{"formula": "coherent, periodic (001) multilayer of perovskite-phase SrTiO3 and SrHfO3", "case": "alternating layers 1 and 1 cation planes thick, mechanically free", "xc": "r2SCAN+rVV10", "remark": "not checked against measurements", "energy measured from the phase-separated perovskites 0.5 SrTiO3 + 0.5 SrHfO3 [meV per formula unit]": 58.3}